Computed values

W2GeSi3 (space group Immm)
functional: GGA-PBEsol
near-Fermi-level density of states (DOS, window half-width ≈ 0.4 eV): 0.164 states/eV per atom